Relaxed structures from a DFT study of these cases:
- C on O's site with added H near the interface of amorphous HfO2 on amorphous InGaZn4O7
- C on O's site near the interface of amorphous HfO2 on amorphous InGaZn4O7

They can include metastable forms and reference structures, such as a clean host or a free molecule. Learned potentials proposed many of the starting structures, and made any amorphous part.

A periodic cell (CGa11Hf40In11O156Zn44, charge +3, net moment 1 μB), relaxed in r2SCAN:
263
Lattice="11 0 0 0 11 0 0 0 26.5684" pbc="T T T"
O 4.448 8.619 0.046
O 2.997 6.457 0.616
O 10.977 7.137 0.595
In 1.493 2.586 0.837
O 6.802 8.975 0.897
O 9.728 9.507 0.931
Zn 0.11 10.852 1.043
Zn 7.348 7.115 1.129
O 1.918 10.03 1.106
O 6.184 5.559 1.306
Zn 2.887 8.396 1.325
Zn 5.884 1.827 1.472
O 1.331 4.528 1.488
O 5.217 10.992 1.5
In 7.987 10.527 1.609
Zn 4.411 5.956 1.947
Zn 3.338 0.084 2.038
O 10.844 1.61 2.012
Zn 10.153 7.923 2.227
O 7.768 1.468 2.298
O 2.611 1.854 2.45
Zn 5.555 9.16 2.47
O 5.328 3.304 2.564
O 8.873 4.137 2.677
Zn 6.902 4.367 2.697
Ga 9.275 2.375 2.769
O 8.399 7.267 2.811
O 4.23 7.829 2.754
Zn 1.438 5.19 3.259
O 3.42 5.463 3.625
O 7.031 9.96 3.583
Zn 0.96 1.838 3.697
In 3.686 3.227 3.743
O 0.069 6.487 3.686
O 10.269 9.152 3.932
O 3.936 10.556 3.91
In 9 5.706 4.135
Zn 5.726 0.227 4.343
O 1.681 3.517 4.446
O 9.917 1.857 4.504
Ga 3.67 7.148 4.452
Zn 8.182 8.688 4.485
O 7.041 4.868 4.622
O 2.172 8.332 4.551
Zn 10.116 10.925 4.695
Ga 0.392 7.919 4.806
O 4.974 2.052 5.01
O 1.241 0.298 5.064
Ga 2.707 10.035 5.116
Zn 6.306 3.356 5.465
O 8.209 7.181 5.703
O 5.013 7.404 5.655
Zn 0.955 4.624 5.947
O 9.968 4.922 5.876
Zn 9.487 3.033 6.086
Zn 6.462 6.143 6.059
O 8.854 10.359 6.067
O 2.195 5.997 6.444
O 5.957 10.845 6.351
Ga 1.122 1.324 6.626
O 0.011 7.903 6.596
Zn 4.595 1.28 6.732
O 7.703 2.395 6.722
Zn 5.322 8.988 6.714
O 3.3 9.564 6.82
Ga 7.646 0.478 6.876
O 5.325 4.527 6.895
O 0.36 2.938 6.952
In 9.419 6.518 7.331
O 2.787 1.152 7.406
Zn 10.109 9.52 7.352
Zn 3.645 5.248 7.459
O 0.09 0.213 7.701
Zn 1.794 7.472 7.695
O 7.637 5.447 8.026
O 6.313 8.308 8.312
In 6.564 3.602 8.397
Ga 2.59 10.403 8.383
O 5.174 2.009 8.477
O 7.69 0.218 8.69
Zn 0.58 3.853 8.727
O 10.691 5.58 8.757
O 9.374 8.37 8.798
O 2.542 4.083 8.932
O 3.458 6.83 8.897
O 1.443 9.009 8.875
Zn 3.256 2.297 9.173
Zn 5.743 0.453 9.423
Ga 0.159 0.888 9.416
Zn 4.594 8.313 9.369
O 4.159 10.219 9.505
In 6.715 6.386 9.608
O 1.96 0.702 9.799
O 10.594 2.553 9.827
In 7.671 9.297 9.769
O 5.327 4.821 10.093
In 10.892 8.948 10.349
Zn 8.289 1.326 10.371
O 7.343 3.049 10.421
O 10.016 10.899 10.435
In 3.269 5.417 10.452
Ga 10.25 5.886 10.491
O 6.027 7.936 10.806
O 8.4 6.076 10.928
O 6.841 0.01 10.999
O 3.966 2.025 11.051
O 0.454 7.112 11.144
Zn 5.524 3.256 11.341
In 3.227 10.898 11.378
Zn 8.409 4.182 11.632
O 8.823 8.893 11.563
O 10.412 4.497 11.732
Zn 10.741 2.555 11.786
O 1.531 9.728 11.91
O 2.268 4.523 12.131
O 3.697 6.729 12.168
Zn 2.062 7.879 12.155
Zn 9.213 10.655 12.296
O 9.04 1.637 12.442
Zn 2.68 2.616 12.382
O 4.493 9.537 12.446
Ga 5.148 7.83 12.46
Zn 8.304 7.336 12.565
Zn 5.89 10.923 12.597
O 1.014 1.718 12.993
Zn 0.553 5.393 13.08
O 5.215 3.821 13.255
O 4.33 0.843 13.407
O 6.509 7.065 13.465
O 8.183 4.14 13.586
Zn 3.469 5.058 13.613
Zn 1.051 10.762 13.648
O 1.399 7.071 13.784
O 9.53 6.655 13.921
O 10.217 9.938 13.879
Zn 6.476 5.082 13.968
Ga 8.47 2.386 14.098
O 7.186 10.97 14.085
O 2.897 2.967 14.4
Zn 10.761 8.059 14.357
O 10.899 4.245 14.644
Zn 4.046 10.252 14.627
C 7.032 1.115 14.813
Hf 4.739 2.299 14.837
O 4.532 8.262 14.784
O 2.19 9.655 14.838
Hf 0.992 2.573 15.046
Hf 9.258 5.245 15.35
O 9.684 1.686 15.384
O 3.142 5.701 15.427
Hf 2.584 7.668 15.409
Hf 9.014 10.378 15.425
O 8.08 8.689 15.485
O 1.074 0.721 15.626
Hf 6.32 7.731 15.637
O 7.215 5.864 15.657
O 4.653 0.7 16.139
O 7.366 0.793 16.15
O 5.076 3.804 16.13
O 8.187 3.709 16.238
O 0.685 7.812 16.172
O 10.288 9.798 16.741
O 1.793 3.29 16.794
Hf 1.418 10.268 16.974
O 9.727 6.026 17.136
O 5.322 6.581 17.104
O 5.885 9.113 17.094
Hf 3.346 4.649 17.195
O 2.935 8.804 17.162
Hf 8.812 2.126 17.402
Hf 6.607 4.734 17.441
Hf 5.792 0.079 17.701
Hf 10.431 7.833 17.73
O 2.083 0.699 18.143
O 10.339 0.948 18.22
O 10.23 3.474 18.173
O 2.933 6.275 18.33
Hf 4.407 7.942 18.291
O 7.324 3.026 18.443
Hf 0.97 2.274 18.545
O 4.885 4.321 18.541
O 7.699 0.43 18.587
O 7.663 5.882 18.792
O 8.845 8.625 18.801
O 0.577 9.303 18.765
O 4.672 9.953 18.995
O 5.206 1.524 19.235
O 2.346 3.84 19.193
O 0.24 6.681 19.236
Hf 9.526 5.103 19.271
Hf 9.429 10.573 19.546
O 5.642 7.476 19.853
Hf 4.223 3.286 20.135
Hf 1.84 5.653 20.161
Hf 7.694 7.699 20.233
Hf 7.229 2.075 20.358
O 0.676 2.032 20.532
O 8.642 3.736 20.515
Hf 4.439 0.041 20.629
O 2.81 7.581 20.621
Hf 1.23 8.925 20.602
O 9.029 1.206 20.666
O 2.478 10.439 20.728
O 10.965 4.675 20.783
O 9.025 6.453 20.942
O 5.931 3.475 21.132
O 8.337 9.562 21.128
O 10.873 10.402 21.07
O 3.438 1.742 21.246
O 3.551 4.945 21.247
O 6.3 0.513 21.365
Hf 10.047 2.764 21.608
Hf 4.764 7.415 21.727
O 4.808 9.485 21.904
Hf 1.646 0.872 21.956
O 0.014 7.952 22.071
O 6.805 7.976 22.142
O 1.444 5.905 22.34
Hf 10.209 5.922 22.523
O 7.876 2.526 22.639
O 5.78 5.905 22.647
Hf 6.731 10.017 22.668
O 1.707 3.095 22.875
Hf 10.052 9.874 22.949
O 10.839 1.173 22.969
Hf 6.584 4.098 23.005
O 1.51 9.695 23.035
O 10.328 3.959 23.248
Hf 2.903 4.552 23.182
O 8.309 5.501 23.449
O 3.623 7.402 23.39
Hf 1.578 7.66 23.526
O 8.387 10.906 23.499
O 4.647 3.493 23.626
O 8.928 8.289 23.779
O 2.412 0.922 23.872
Hf 7.174 7.105 24.116
O 5.789 0.629 24.202
Hf 0.523 2.462 24.545
O 10.97 6.723 24.519
O 6.181 8.928 24.464
Hf 7.791 1.487 24.64
O 2.452 5.711 24.799
Hf 4.123 1.884 24.87
O 10.793 9.754 24.871
O 7.226 3.571 24.969
Zn 9.168 4.146 24.957
O 9.565 2.104 25.144
O 5.666 6.108 25.236
Hf 1.897 10.415 25.189
O 2.138 8.372 25.337
O 2.434 2.985 25.514
Hf 3.97 7.128 25.454
Hf 9.878 8.13 25.712
O 3.755 0.058 25.8
O 0.017 4.117 25.78
O 8.223 7.027 25.927
Hf 5.641 10.188 26.035
O 0.848 0.961 26.08
O 7.373 0.351 26.279
Zn 5.963 4.4 26.279
O 5.153 2.614 26.387
Hf 1.12 5.684 26.413

A periodic cell (CGa11Hf40In11O156Zn44, charge +3, net moment 1 μB), relaxed in r2SCAN:
263
Lattice="11 0 0 0 11 0 0 0 26.5684" pbc="T T T"
O 4.413 8.622 0.068
O 2.973 6.465 0.624
O 10.959 7.134 0.561
In 1.491 2.547 0.856
O 6.773 8.979 0.91
O 9.716 9.504 0.909
Zn 7.338 7.122 1.126
Zn 0.115 10.832 1.058
O 1.903 10.017 1.192
O 6.178 5.56 1.315
Zn 2.873 8.387 1.366
Zn 5.88 1.813 1.474
O 1.296 4.503 1.478
O 5.183 10.988 1.519
In 7.979 10.519 1.603
O 10.853 1.591 2.025
Zn 4.407 5.975 1.951
Zn 3.32 0.062 2.106
Zn 10.156 7.914 2.203
O 7.777 1.454 2.3
O 2.615 1.847 2.48
Zn 5.542 9.153 2.494
O 5.353 3.281 2.585
O 8.884 4.124 2.668
Zn 6.911 4.367 2.7
Ga 9.283 2.362 2.772
O 8.408 7.253 2.8
O 4.226 7.816 2.796
Zn 1.45 5.17 3.247
O 3.432 5.439 3.617
O 7.037 9.95 3.591
Zn 0.967 1.83 3.726
O 0.086 6.486 3.667
In 3.709 3.21 3.762
O 10.267 9.148 3.924
O 3.949 10.544 3.974
In 9.029 5.688 4.125
Zn 5.746 0.207 4.381
O 9.932 1.849 4.507
O 1.699 3.514 4.452
Ga 3.66 7.101 4.502
Zn 8.19 8.659 4.454
O 7.077 4.852 4.63
O 2.183 8.323 4.566
Zn 10.122 10.916 4.704
Ga 0.397 7.919 4.791
O 5.003 2.031 5.036
O 1.256 0.276 5.094
Ga 2.72 10.008 5.17
Zn 6.347 3.332 5.467
O 8.246 7.17 5.689
O 5.032 7.37 5.686
O 10.013 4.91 5.869
Zn 1.002 4.631 5.951
Zn 9.526 3.019 6.096
Zn 6.5 6.115 6.079
O 8.886 10.368 6.102
O 2.278 6.022 6.374
O 5.973 10.807 6.388
O 0.066 7.901 6.595
Ga 1.167 1.292 6.66
O 7.737 2.377 6.742
Zn 4.652 1.278 6.774
Zn 5.341 8.948 6.754
Ga 7.66 0.46 6.917
O 0.407 2.917 6.947
O 5.356 4.477 6.892
O 3.259 9.458 6.891
In 9.451 6.509 7.314
Zn 10.15 9.51 7.349
O 2.839 1.095 7.428
Zn 3.692 5.243 7.424
Zn 1.954 7.586 7.591
O 0.156 0.177 7.747
O 7.637 5.465 8.015
In 6.603 3.59 8.414
O 6.341 8.297 8.363
O 5.23 1.974 8.527
Ga 2.639 10.397 8.474
O 7.704 0.2 8.732
Zn 0.617 3.819 8.722
O 10.652 5.501 8.745
O 9.414 8.336 8.78
O 2.581 4.065 8.885
O 3.543 6.844 8.853
O 1.506 8.979 8.948
Zn 3.313 2.289 9.193
Ga 0.228 0.855 9.461
Zn 4.634 8.331 9.46
Zn 5.798 0.452 9.554
In 6.702 6.391 9.616
O 4.207 10.226 9.591
O 10.62 2.52 9.826
In 7.728 9.268 9.784
O 2.024 0.716 9.855
O 5.357 4.794 10.068
In 10.917 8.876 10.338
Zn 8.357 1.295 10.4
O 7.389 3.003 10.437
In 3.305 5.43 10.387
Ga 10.164 5.829 10.446
O 10.064 10.866 10.453
O 8.36 6.042 10.944
O 6.061 7.932 10.885
O 4.021 2.035 11.082
O 0.449 7.008 11.142
O 6.972 10.944 11.083
Zn 5.58 3.246 11.351
O 8.94 8.799 11.534
In 3.335 10.974 11.506
Zn 8.33 4.184 11.722
Zn 10.772 2.559 11.766
O 10.35 4.472 11.756
O 2.23 4.588 12.017
O 1.604 9.764 11.957
O 3.704 6.774 12.106
Zn 2.124 7.946 12.146
Zn 2.664 2.688 12.319
Zn 9.35 10.567 12.305
O 4.695 9.625 12.509
O 9.146 1.544 12.567
Zn 8.266 7.329 12.618
Ga 5.166 7.809 12.571
Zn 0.553 5.636 12.773
Zn 6.472 10.436 12.823
O 1.032 1.752 12.982
O 5.129 3.785 13.188
Zn 3.415 5.176 13.548
O 6.484 6.85 13.473
O 3.749 0.841 13.592
O 8.033 3.99 13.629
Zn 1.04 10.797 13.682
O 1.45 7.094 13.751
O 9.63 6.537 13.874
O 10.201 9.874 13.936
Zn 6.348 4.929 14.12
O 7.37 9.285 14.143
Ga 8.955 2.479 14.175
O 2.845 3.267 14.308
C 6.428 0.876 14.385
Zn 10.795 8.024 14.366
Zn 3.941 10.083 14.403
O 10.44 3.668 14.702
O 4.498 8.183 14.703
Hf 4.572 2.35 14.786
O 2.079 9.647 14.931
Hf 1.115 2.623 15.021
O 6.877 0.465 15.426
Hf 9.192 5.23 15.385
O 3.115 5.732 15.422
Hf 8.835 10.141 15.413
Hf 2.545 7.665 15.495
Hf 6.5 7.796 15.534
O 0.991 0.825 15.619
O 9.156 1.27 15.561
O 7.267 5.838 15.67
O 5.108 3.925 16.017
O 0.636 7.635 16.171
O 8.457 8.248 16.198
O 4.567 1.067 16.328
O 8.175 3.643 16.291
O 10.356 9.81 16.619
O 1.815 3.363 16.777
O 5.827 9.239 16.882
O 5.402 6.65 17.035
Hf 1.367 10.329 16.984
Hf 3.381 4.708 17.17
O 9.768 5.893 17.151
O 2.886 8.837 17.212
Hf 8.845 2.115 17.508
Hf 6.63 4.729 17.459
Hf 10.19 7.891 17.545
Hf 5.726 0.163 17.655
O 7.777 0.337 18.037
O 2.135 0.742 18.121
O 10.449 0.916 18.193
Hf 4.487 7.997 18.188
O 10.242 3.449 18.274
O 2.989 6.333 18.299
Hf 1.01 2.304 18.534
O 7.323 3.014 18.516
O 4.9 4.306 18.507
O 0.413 9.336 18.717
O 7.672 5.915 18.789
O 8.793 8.691 18.885
O 4.741 9.984 18.96
O 2.348 3.895 19.17
O 0.189 6.723 19.198
O 5.256 1.561 19.288
Hf 9.552 5.166 19.27
Hf 9.487 10.57 19.485
O 5.619 7.522 19.829
Hf 4.173 3.325 20.127
Hf 1.8 5.72 20.117
Hf 7.68 7.739 20.278
O 8.974 1.291 20.428
O 0.711 2.049 20.514
Hf 7.164 2.205 20.485
Hf 1.167 8.92 20.51
Hf 4.424 0.053 20.603
O 8.624 3.831 20.586
O 2.738 7.602 20.65
O 2.452 10.429 20.649
O 10.982 4.685 20.764
O 9.019 6.491 20.959
O 10.869 10.449 21.034
O 3.416 1.748 21.223
O 5.85 3.594 21.164
O 3.517 4.998 21.219
O 8.373 9.615 21.193
O 6.293 0.522 21.356
Hf 10.076 2.8 21.532
Hf 4.721 7.449 21.701
Hf 1.629 0.838 21.931
O 4.76 9.517 21.9
O 10.986 8.016 22.041
O 6.762 8.033 22.142
O 1.396 5.944 22.329
Hf 10.19 5.931 22.529
O 7.764 2.533 22.615
O 5.758 5.96 22.64
Hf 6.683 10.062 22.7
O 10.805 1.202 22.909
O 1.692 3.154 22.89
Hf 9.98 9.9 22.891
Hf 6.54 4.158 23.045
O 1.531 9.756 23.013
O 10.284 3.959 23.198
Hf 2.879 4.618 23.156
O 3.587 7.386 23.371
O 8.277 5.521 23.475
Hf 1.551 7.716 23.483
O 8.347 10.942 23.518
O 4.609 3.538 23.653
O 8.879 8.314 23.766
O 2.367 0.975 23.856
Hf 7.138 7.142 24.118
O 5.752 0.638 24.196
Hf 0.5 2.472 24.523
O 10.945 6.754 24.473
O 6.122 8.943 24.48
Hf 7.742 1.509 24.662
O 2.431 5.715 24.811
O 10.771 9.752 24.811
Hf 4.082 1.916 24.877
Zn 9.143 4.162 24.934
O 7.203 3.587 24.983
O 9.536 2.115 25.106
Hf 1.861 10.438 25.137
O 5.632 6.115 25.232
O 2.126 8.403 25.303
Hf 3.93 7.144 25.451
O 2.399 2.975 25.555
O 10.985 4.136 25.73
Hf 9.863 8.144 25.68
O 3.711 0.07 25.786
O 8.195 7.062 25.92
O 0.81 0.948 26.069
Hf 5.588 10.198 26.058
O 7.325 0.37 26.292
Zn 5.932 4.412 26.291
O 5.137 2.615 26.392
Hf 1.101 5.667 26.413

A periodic cell (CGa11Hf40In11O156Zn44, charge +4), relaxed in r2SCAN:
263
Lattice="11 0 0 0 11 0 0 0 26.5684" pbc="T T T"
O 4.429 8.606 0.074
O 2.986 6.444 0.63
O 10.975 7.128 0.565
In 1.496 2.545 0.849
O 6.787 8.972 0.919
O 9.722 9.499 0.91
Zn 0.119 10.827 1.048
Zn 7.344 7.113 1.124
O 1.914 10.012 1.156
O 6.182 5.557 1.31
Zn 2.879 8.376 1.363
Zn 5.893 1.803 1.471
O 1.302 4.494 1.481
O 5.193 10.977 1.531
In 7.988 10.515 1.612
O 10.856 1.582 2.017
Zn 4.418 5.969 1.96
Zn 3.324 0.053 2.094
Zn 10.164 7.91 2.197
O 7.779 1.447 2.315
O 2.619 1.836 2.469
Zn 5.542 9.135 2.494
O 5.367 3.272 2.586
O 8.897 4.121 2.642
Zn 6.927 4.357 2.672
Ga 9.29 2.359 2.757
O 8.415 7.248 2.793
O 4.219 7.807 2.802
Zn 1.453 5.166 3.243
O 3.433 5.426 3.614
O 7.031 9.944 3.592
Zn 0.969 1.822 3.712
In 3.705 3.204 3.74
O 0.088 6.483 3.662
O 10.256 9.147 3.919
O 3.938 10.543 3.971
In 9.041 5.679 4.102
Zn 5.736 0.204 4.359
O 1.7 3.501 4.448
Zn 8.185 8.645 4.425
O 9.932 1.85 4.496
Ga 3.633 7.088 4.507
O 2.169 8.326 4.549
O 7.092 4.851 4.604
Zn 10.107 10.919 4.684
Ga 0.389 7.92 4.783
O 4.997 2.023 5.018
O 1.243 0.273 5.081
Ga 2.703 10.007 5.157
Zn 6.334 3.332 5.401
O 8.241 7.171 5.672
O 5.012 7.369 5.684
Zn 1.006 4.629 5.933
O 10.016 4.91 5.856
Zn 6.496 6.124 6.027
Zn 9.522 3.02 6.069
O 8.878 10.384 6.096
O 2.281 6.038 6.327
O 5.951 10.808 6.384
Ga 1.154 1.294 6.638
O 0.061 7.907 6.59
O 7.728 2.376 6.715
Zn 5.317 8.953 6.73
Zn 4.637 1.286 6.753
O 5.358 4.49 6.841
Ga 7.64 0.462 6.895
O 0.393 2.913 6.938
O 3.216 9.45 6.889
In 9.447 6.51 7.284
Zn 10.131 9.511 7.324
O 2.827 1.1 7.413
Zn 3.696 5.258 7.377
Zn 1.951 7.604 7.563
O 0.173 0.156 7.739
O 7.641 5.478 7.995
In 6.627 3.597 8.326
O 6.31 8.312 8.354
O 5.216 2.009 8.508
Ga 2.592 10.401 8.462
O 7.665 0.201 8.719
Zn 0.598 3.833 8.7
O 10.659 5.532 8.726
O 2.562 4.082 8.836
O 3.53 6.862 8.813
O 9.383 8.354 8.771
O 1.497 8.964 8.976
Zn 3.275 2.301 9.125
Ga 0.199 0.873 9.437
Zn 4.593 8.355 9.44
Zn 5.752 0.454 9.497
In 6.662 6.4 9.568
O 4.171 10.248 9.579
O 1.988 0.723 9.837
O 10.593 2.535 9.802
In 7.686 9.283 9.751
O 5.32 4.812 10.018
In 3.274 5.453 10.336
In 10.864 8.902 10.303
Zn 8.329 1.306 10.35
O 7.412 3.029 10.35
Ga 10.114 5.837 10.406
O 10.022 10.889 10.432
O 8.311 6.061 10.921
O 6.013 7.925 10.866
O 3.941 2.072 11.043
O 6.884 0.031 11.081
Zn 5.571 3.179 11.146
O 0.322 7.065 11.184
In 3.296 0.012 11.488
O 8.824 8.859 11.54
Zn 10.719 2.576 11.746
Zn 8.272 4.183 11.706
O 10.273 4.478 11.714
O 2.084 4.677 11.902
O 1.574 9.805 11.976
O 3.632 6.781 12.099
Zn 2.051 7.977 12.141
Zn 2.545 2.815 12.154
Zn 9.327 10.614 12.284
Ga 5.125 7.764 12.534
O 4.607 9.572 12.468
O 9.109 1.578 12.571
Zn 8.244 7.312 12.568
Zn 6.441 10.274 12.711
Zn 0.301 5.729 12.8
O 1.04 1.773 12.921
O 5.451 3.619 13.036
Zn 2.946 5.431 13.55
O 6.468 6.885 13.476
O 3.869 0.852 13.597
O 8.101 4.079 13.65
Zn 1.008 10.812 13.678
O 1.454 7.069 13.771
O 9.642 6.573 13.858
O 10.17 9.889 13.902
O 2.864 3.387 14.126
Zn 6.371 4.975 14.089
Ga 8.935 2.515 14.181
O 7.207 9.434 14.194
Zn 3.928 10.064 14.323
Zn 10.802 8.071 14.39
Hf 4.664 2.54 14.458
O 10.481 3.687 14.712
O 4.484 8.202 14.765
Hf 1.168 2.645 14.946
O 2.091 9.665 14.94
Hf 9.201 5.249 15.392
Hf 8.786 10.193 15.361
C 6.029 1.005 15.505
O 3.029 5.761 15.467
O 0.962 0.84 15.55
O 9.117 1.304 15.551
Hf 2.571 7.717 15.595
Hf 6.447 7.797 15.603
O 7.271 5.866 15.683
O 5.104 3.929 15.906
O 6.927 0.259 16.011
O 8.424 8.288 16.143
O 0.629 7.81 16.189
O 4.945 1.043 16.264
O 8.21 3.683 16.316
O 10.255 9.892 16.642
O 1.907 3.304 16.704
Hf 1.308 10.326 16.948
Hf 3.418 4.676 17.149
O 9.82 5.949 17.13
O 5.341 6.568 17.055
O 5.822 9.094 17.079
O 2.891 8.849 17.287
Hf 8.881 2.135 17.519
Hf 6.654 4.722 17.466
Hf 10.141 7.95 17.551
Hf 5.895 10.998 17.943
O 2.158 0.733 18.019
O 10.449 0.938 18.22
O 10.292 3.466 18.197
O 2.978 6.286 18.296
Hf 4.455 7.904 18.301
O 7.798 0.366 18.48
Hf 1.048 2.292 18.507
O 7.339 2.974 18.51
O 4.927 4.217 18.466
O 0.375 9.373 18.716
O 7.718 5.876 18.761
O 8.766 8.703 18.899
O 2.387 3.862 19.124
O 4.802 9.852 19.147
O 0.229 6.775 19.222
O 5.22 1.475 19.29
Hf 9.608 5.171 19.264
Hf 9.523 10.574 19.565
O 5.672 7.416 19.87
Hf 4.207 3.276 20.13
Hf 1.845 5.692 20.105
Hf 7.71 7.728 20.32
O 0.784 2.013 20.484
Hf 7.257 2.148 20.502
O 8.71 3.785 20.543
Hf 1.184 8.864 20.472
O 9.086 1.266 20.603
O 2.822 7.594 20.584
O 2.471 10.389 20.641
Hf 4.43 0.021 20.712
O 0.055 4.666 20.718
O 9.053 6.463 20.952
O 5.902 3.551 21.127
O 10.951 10.42 21.076
O 3.525 4.939 21.206
O 8.451 9.582 21.239
O 3.441 1.729 21.27
O 6.345 0.479 21.359
Hf 10.186 2.808 21.531
Hf 4.756 7.457 21.736
Hf 1.645 0.787 21.947
O 0.027 8.011 22.045
O 4.769 9.513 22.012
O 6.787 8.041 22.162
O 1.429 5.949 22.317
O 7.756 2.525 22.627
O 5.778 5.95 22.633
Hf 10.212 5.944 22.556
Hf 6.719 10.06 22.759
O 10.839 1.195 22.916
O 1.68 3.148 22.877
Hf 10.007 9.892 22.907
Hf 6.545 4.139 23.037
O 1.596 9.743 23.056
O 10.307 3.981 23.194
Hf 2.882 4.601 23.154
O 3.601 7.354 23.382
O 8.295 5.517 23.467
Hf 1.576 7.711 23.503
O 4.62 3.52 23.637
O 8.383 10.936 23.553
O 8.909 8.293 23.773
O 2.38 0.972 23.872
Hf 7.163 7.121 24.137
O 5.781 0.613 24.191
Hf 0.528 2.454 24.53
O 10.96 6.74 24.477
O 6.163 8.927 24.512
Hf 7.758 1.516 24.675
O 2.441 5.696 24.813
O 10.801 9.735 24.824
Hf 4.098 1.905 24.876
Zn 9.166 4.155 24.932
O 7.221 3.592 24.98
O 9.558 2.114 25.101
O 5.649 6.1 25.23
Hf 1.892 10.42 25.164
O 2.143 8.376 25.328
Hf 3.945 7.12 25.466
O 2.426 2.971 25.552
O 0.007 4.121 25.733
Hf 9.88 8.137 25.692
O 3.741 0.064 25.791
O 8.216 7.042 25.929
O 0.828 0.944 26.071
Hf 5.609 10.185 26.073
O 7.334 0.376 26.307
Zn 5.947 4.402 26.291
O 5.164 2.602 26.384
Hf 1.115 5.657 26.416
